Calculated properties

hexagonal lanthana, point defect $\mathrm{Co_{La}}$, total spin moment of 4 μB in the 0 charge state and 3 μB in the -1 charge state
functional: DFT-HSE06
remark: such values missed their lab check
photoluminescence linewidth at 0 K for recombination of a conduction-band electron with the defect in charge state 0: 0.55 eV

alpha-quartz germania in P3$_{1}$21, no. 152, point defect $\mathrm{Ga_{Ge}}$
functional: DFT-HSE06
remark: not checked against measurements
classical nonradiative multiphonon (NMP) barrier for electron capture in charge state 0: 1.25 eV

clean Ru(0001), C atom (bonded to 4 C; C-C 1.52 to 1.54 Å) of intact adsorbed 2,2,6,6-tetramethyl-3,5-heptanedione (enol), adsorbed at an areal density of 0.63/nm²
functional: PBEsol ΔSCF on r²SCAN+rVV10 geometries
remark: its lab check passed, but had no case like this
E$_{B}$(C 1s) (E$_{F}$ = 0, calibrated to one experimental line): 285.30 eV

bare (0001) surface of α-Al$_{2}$O$_{3}$, band of the antisymmetric N-C stretch of CH3 bonded to N (the lower in wavenumber of 2 such; one mode per cell) at the reacting site after the step SiMe2(NMe2)2 → SiMe2(NMe2)* + NMe2*, cell area 1.4 nm²
functional: rev-vdW-DF2
remark: not checked against measurements; other bonds also changed, which the equation doesn't show; the product may have lower forms
surface-normal component of the infrared intensity per cell: 0.0 km/mol

α-gallium(III) oxide in R$\bar{3}$c, no. 167, point defect $\mathrm{As_{O}}$, +5 charge state, As relaxes to an interstitial-like position next to the vacated site
functional: DFT-PBEsol
minimum arsenic–gallium separation within the combined coordination environment of As and its starting site: 2.88 Å
longitudinal spring constant between arsenic and its nearest gallium atom among the neighbors of its relaxed and initial positions: 4.6 eV/Å²
arsenic–gallium separation (2nd–3rd closest Ga atoms neighbouring As or its initial position): 2.92 Å
As–Ga bond-stretching force constant k (2nd–3rd closest Ga among the neighbours of As and of its original site): 2.1 eV/Å²
4th shortest As···Ga contact distance among Ga atoms adjacent to As or to its initial position: 3.14 Å
stretching constant k(As–Ga) for the 4th nearest Ga among atoms neighboring As or its starting site: 2.6 eV/Å²

clean Rh(111), C atom (in CH2; bonded to 2 H, and to 3 Rh of the surface) of the adsorbed product of the step Me* → CH2* + H* (earlier: Me is adsorbed alone), adsorbed at an areal density of 1.01/nm²
functional: RPBE ΔSCF on r²SCAN+rVV10 geometries
remark: not checked against measurements; the product may have lower forms
C 1s BE shift from C with 4 bonded H neighbors in CH$_{4}$ vapor (WF of the adsorbate-free surface added): -2.15 eV

P63mc InN containing 2.0×10²¹ cm⁻³ of O_N substitutional defects (6.25% of N sites), neutral dopants on a regular lattice, r2SCAN cell of the dopant-free crystal, SOC off
functional: LAK on r²SCAN geometries
remark: the same calculation in HSE06 missed its lab check
E$_{F}$ − E$_{V}$: 2.146 eV
doping-induced increase in optical bandgap: 2.058 eV
optical (conductivity) effective mass of electrons: 0.556 m0
ω$_{p}$ (unscreened): 2.23 eV

CH on Si-terminated tetragonal WSi$_{2}$(112) with 4.8 preadsorbed Cl atoms per nm², surface cell area 1.24 nm²
functional: rev-vdW-DF2
remark: this method missed its lab check on clean surfaces; the surface itself rearranges
weakening of adsorption relative to the clean surface (positive if weaker): 0.06 eV

amorphous HfO$_{2}$ with a surface fluorine density of 6.7 nm⁻², O atom (bonded to C, and to Hf of the surface) of intact adsorbed Mo(CO)6, adsorbed at an areal density of 0.84/nm²
functional: r²SCAN ΔSCF on r²SCAN+rVV10 geometries
remark: its lab check passed, but had no case like this; one small patch, and a learned potential made the glass; the surface is metastable, as it has a lower form
O 1s core-level binding energy (CLBE, from the surface's pre-adsorption vacuum level, aligned to one measured peak): 539.78 eV
O 1s BE shift from the substrate signal: 4.15 eV
O 1s BE shift from the substrate line (initial-state part only): 3.51 eV
O 1s final-state shift vs. the substrate line: 0.64 eV

amorphous Ga-Zn mixed oxide with a molar Ga-to-Zn ratio of 5:1, Zn atom (bonded to 5 O; 3.23 Å from the defect) at interstitial H (charge +1; as a hydroxyl; nearest metals Ga at 2.4 Å, Zn at 2.6 Å, Ga at 2.6 Å, Zn at 3.1 Å and Ga at 3.1 Å)
functional: LAK on r²SCAN geometries
remark: such values missed their lab check; a learned potential made the glass; includes a lasting rearrangement of the glass
⁶⁷Zn quadrupolar coupling constant C_Q: -16.4 MHz

reaction Ir(C2H4)2(acac)* → Ir(CH3C(O)CC(CH3)O)(C2H4)2* + H* on Ir(211) precovered with 2.2 B per nm², 1.82 nm² cell, acac: acetylacetonate
functional: harmonic transition-state theory on optB88-vdW//rev-vdW-DF2
remark: the same calculation in rev-vdW-DF2 missed its lab check on clean surfaces' barriers; may be too fast, as any rise to the separated fragments isn't counted
log₁₀ of the surface reaction probability per collision from the gas phase at 300 °C: 0.0

tungsten semicarbide (W$_{2}$C) in P$\bar{3}$1m, no. 162, vacancy-mediated Cd diffusion, W-site substitutional–vacancy pair, vacancy also on the W site
functional: RPBE on r²SCAN geometries
remark: not checked against measurements; activation energies built on it missed their lab check
migration barrier within the (001) plane: 3.33 eV
upper bound on the migration barrier for three-dimensional diffusion: 3.56 eV
highest transition-state energy among the impurity hops, referenced to the ground-state impurity–vacancy complex: 3.33 eV

wurtzite GaN in P63mc, Fe on Ga's site next to In on Ga's site, charge 0, spin 5/2, about Cs symmetry, nucleus: Ga with 4 N at 1.94 to 1.95 Å, 3.17 Å from the atom with the most spin, mean of 2 alike
functional: DFT-HSE06
⁶⁹Ga quadrupolar coupling constant C$_{Q}$: -2.09 MHz
η$_{EFG}$: 0.76
spin density integrated over the atom's Voronoi cell: 0.008 electrons
net s-electron spin within the atom's projector augmented-wave sphere: 0.002 electrons
site-projected net spin of p character (PAW sphere): 0.004 electrons
d contribution to the site's PAW-sphere spin magnetisation: 0.004 electrons

phenol adsorbed on Si(111), with one H on each top Si atom, molecularly adsorbed at 0.87 per nm²
functional: r²SCAN+rVV10
distortion energy of the surface on adsorption: 0.01 eV
adsorbate deformation energy: 0.00 eV
interaction energy of the strained adsorbate and surface in the distortion/interaction analysis: -0.38 eV
nonlocal dispersion contribution to the adsorption energy: -0.26 eV

amorphous InGaZnO$_{4}$ quenched at 270 K/ps, O atom (bonded to 3 In and 1 Zn; 2.54 Å from the defect) at an O vacancy holding one H (charge -1; as H on metal; the missing O was bonded to 1 In, 1 Ga and 2 Zn; nearest metals Ga at 1.7 Å, Zn at 1.9 Å, In at 2.1 Å, Zn at 2.2 Å and Zn at 3.4 Å)
functional: LAK on r²SCAN geometries
remark: such values missed their lab check; a learned potential made the glass; metals trap two of the electrons, and in HSE06 such forms are almost never as stable as charge +1
¹⁷O quadrupole coupling constant (C_Q): -2.25 MHz

isolated Re adatom on Co(0001)
functional: transition-state theory on RPBE
remark: the same calculation in r2SCAN+rVV10 missed its lab check on barriers
adatom hop rate per path along the easy diffusion direction at 25 °C: 6.8e+07 s⁻¹
adatom hop rate per path along the easy diffusion direction at 100 °C: 5.8e+08 s⁻¹
adatom hop rate per path along the easy diffusion direction at 250 °C: 6.7e+09 s⁻¹
adatom hop rate per path along the easy diffusion direction at 400 °C: 2.6e+10 s⁻¹

OH-terminated α-cristobalite SiO$_{2}$(101) bearing 4.9 single Si–OH groups per square nanometer, V atom (in Cl3HOV; bonded to O and 3 Cl, and to O of the surface) of the adsorbed product of the step O-H* + VOCl3 → O-VCl3(OH)*, adsorbed at an areal density of 0.61/nm²
functional: HSE06 ΔSCF on r²SCAN+rVV10 geometries
remark: not checked against measurements; the product may have lower forms; less sure, as electrons probably drifted into a level that the hole pulls down; less sure for a transition metal in a compound
shift in vanadium 2p3/2 binding energy from that of vanadium bonded to O and 3 Cl in VOCl$_{3}$ vapour: -0.25 eV

the reaction MoH2Cp2* → MoH2(cyclo[CCHCHCHCH])(Cp)* + H* on Mo(110) precovered with 11.4 O per nm², 1.75 nm² cell
functional: r²SCAN+rVV10//rev-vdW-DF2
remark: the same calculation in rev-vdW-DF2 missed its lab check on clean surfaces' barriers; the layer has a lower arrangement that the search missed; the barrier may be far too high, as the path may not begin at the reactant's lowest pose; it binds differently on the clean surface
transition-state destabilisation relative to the clean surface, both energies referenced to the gas (positive = less stable): 2.36 eV

layered hexagonal (held flat) Al0.67Sc0.33N with As on 8.33% of the anion sites, stress-free, one quasi-random Al32Sc16N44As4 cell
functional: r²SCAN+rVV10
mean Al charge state from Bader partitioning, positive for electron loss: 2.49 e
mean Sc charge state from Bader partitioning, positive for electron loss: 1.84 e
mean N charge state from Bader partitioning, positive for electron loss: -2.31 e
mean As charge state from Bader partitioning, positive for electron loss: -1.92 e

AlN(10$\bar{1}$0) with all Al on-top sites singly occupied by OH and all N on-top sites by H, band of the Si-O stretch of O bonded to Al and Si (mixed with the Al-O stretch of O bonded to Al and Si; one mode per cell) at the reacting site after the step O-H* + SiMe3(NMe2) → O-SiMe3* + HNMe2, cell area 0.9 nm²
functional: DFT-PBEsol
remark: not checked against measurements; the product may have lower forms; rough, from few k-points
IR intensity per cell summed over both in-plane directions: 6.2 km/mol

PH3 adsorbed on bare zinc-blende ZnS(110), coverage 0.82 per nm², intact
functional: ωB97M-V//r²SCAN+rVV10
remark: the same calculation in r2SCAN+rVV10 missed its lab check
energy of adsorption, negative when adsorption is favorable: -0.76 eV

wurtzite-structured Al$_{0.86}$Sc$_{0.14}$N(0001) thin film with titanium (0001) top and bottom electrodes shorted together, 8 cation layers, zigzag-chain ordered alloy, hcp Ti lattice-matched to the film, monodomain, layer 1 at the interface at the tail of P
functional: r²SCAN+rVV10
remark: not checked against measurements; an interface reacted
out-of-plane polar displacement of cations relative to anions in cation layer 7: 0.59 Å
out-of-plane polar displacement of cations relative to anions in cation layer 8: 0.61 Å

gaseous PdF(acac), name: (acetylacetonato)fluoropalladium
functional: ωB97M-V//ωB97X-D3(BJ)
palladium 4d content of the orbital containing the added electron in the relaxed negative ion: 61 %
oxygen 2p content of the orbital containing the added electron in the relaxed negative ion: 13 %
fluorine 2p content of the orbital containing the added electron in the relaxed negative ion: 11 %
palladium 5s content of the orbital containing the added electron in the relaxed negative ion: 5 %
weight of the relaxed anion's excess-electron orbital outside the span of the occupied free-atom shells: 7 %
r$_{rms}$ (added-electron orbital, anion at its optimized geometry): 1.6 Å

antipolar orthorhombic (Pbca) HfO$_{2}$ doped with 6.25 cat.% Ca, charge-compensated by oxygen vacancies on 3.12% of the O sites, film constrained in plane to the (001) net of the polar phase, biaxially strained by +2%, own lowest-energy orientation, alloy modeled by one Hf$_{30}$Ca$_{2}$O$_{62}$ SQS
functional: DFT-r2SCAN
remark: not checked against measurements
shortest axis of the pseudocubic unit cell: 4.946 Å
median of the three pseudocubic lattice parameters: 5.135 Å
longest pseudocubic lattice constant: 5.362 Å

HZO (HfZrO$_{4}$) in Pc, no. 7, $\mathrm{F_{O}}$–$\mathrm{Y_{Hf}}$ pair, polar orthorhombic phase, Hf and Zr in alternate (001) planes, charge -1, spin 1/2, on the O site with 1 Hf and 2 Zr at a mean 2.11 Å, about C1 symmetry, nucleus: Hf with 7 O at 2.05 to 2.25 Å, 3.23 Å from the atom with the most spin
functional: PBEsol on HSE06 geometries
remark: this charge is never the stable one
spin density integrated over the atom's Voronoi cell: 0.094 electrons

gaseous Zn(OtBu), name: (tert-butoxo)zinc
functional: binary-encounter-Bethe (BEB) theory on G0W0 levels//ωB97X-D3(BJ)
remark: not checked against measurements
peak position of the electron-impact ionization cross section: 80 eV

an intermediate of the gas-phase ligand exchange Ti(N(CH3)2)2Cl2 + BH3 → TiH(N(CH3)2)2Cl + BH2Cl, singlet, with both the old and the new bonds
functional: ωB97X-D3(BJ)
titanium–chlorine distance for the bond that the reaction cleaves: 2.52 Å
Mayer bond order (MBO) of the Ti–Cl bond cleaved during the reaction: 0.44
boron–hydrogen distance for the bond that the reaction cleaves: 1.24 Å
Mayer bond order (MBO) of the B–H bond cleaved during the reaction: 0.73
distance between the Ti and H atoms that become bonded in the reaction: 2.03 Å
Ti-H MBO (bond formed on reaction): 0.24

aluminum arsenide (AlAs), vanadium on the Al site, total spin moment of 2 μB in the 0 charge state and 3 μB in the -1 charge state
functional: r²SCAN + one-dimensional multiphonon theory with HSE06 coupling
remark: from an extrapolated curve; such values missed their lab check badly, and real capture can be far faster
electron capture cross section by direct multiphonon emission at 300 K for the defect in charge state 0: 8.9e-15 cm²

diniobium nitride (Nb$_{2}$N) in P$\bar{3}$1m, no. 162, vacancy-mediated Ge diffusion, Nb-site substitutional–vacancy pair, vacancy also on the Nb site
functional: DFT-r2SCAN
remark: not checked against measurements
impurity–vacancy binding energy (positive if attractive): 0.90 eV

4H-polytype SiC(0001) otherwise covered by H, reaction PH3(g) → PH2* + H* (dissociative adsorption) at two neighbouring top atoms (bare Si and bare Si), 0.98 nm² surface cell
functional: transition-state theory on RPBE//r²SCAN+rVV10
remark: r2SCAN+rVV10 missed its lab check on barriers; a spin crossing wasn't calculated
log10 of the rate constant in s⁻¹ from the adsorbed state at 1100 °C: 12.5

gaseous PtH(CH3)(PF3)3
functional: ωB97X-D3(BJ)
electric dipole magnitude: 0.20 D

polar orthorhombic (space group No. 29) HfO$_{2}$ with Ca on 3.12% of cation sites, compensating V_O on 1.56% and uncompensated V_O on 1.56% of O sites, fully relaxed, one Hf$_{31}$CaO$_{62}$ special quasirandom structure (SQS), single-domain, x_1 along the long axis and x_3 along P, with P referenced to fluorite
functional: DFT-HSE06
remark: not checked against measurements
d33 piezoelectric coefficient: -1.7 pm/V
d31 piezoelectric coefficient: -3.0 pm/V
d32 piezoelectric coefficient: -1.6 pm/V
d15 piezoelectric coefficient: -3.0 pm/V
d24 piezoelectric coefficient: 5.8 pm/V
d$_{33}$,f of a substrate-clamped film along the c axis: -3.06 pm/V